Calculated properties

- MgIn₂Sn₂ (space group P4/mbm, #127), 119Sn nuclear gamma resonance (NGR) spectrum: r²SCAN Sn IS vs. CaSnO₃ or SnO₂ 2.46 mm/s, Mössbauer quadrupole splitting of tin 0.78 mm/s, tin electric field gradient (Vzz) -9.27 ×10²¹ V/m², η of the EFG at Sn 0.26
- ordered Sn₀.₅Ge₀.₅F₃ (space group C2/m, #12), 119Sn nuclear gamma resonance (NGR) spectrum: r²SCAN Sn IS vs. CaSnO₃ or SnO₂ 4.74 mm/s, Mössbauer quadrupole splitting of tin -0.58 mm/s, tin electric field gradient (Vzz) 7.01 ×10²¹ V/m², η of the EFG at Sn 0.12